Calculated properties

Compound	System	Method	Ge–O_LG distance (LG: leaving group) [angstrom]
second intermediate in the aqueous cleavage of the Ge-O bond of GeCl2(OH)-OGeH3 (a cluster model of GeO2) by acid hydrolysis with H3O⁺	3 further explicit waters, etchant at 1 mol/L, associative path; at this point: adduct	B3LYP-D4/C-PCM	1.846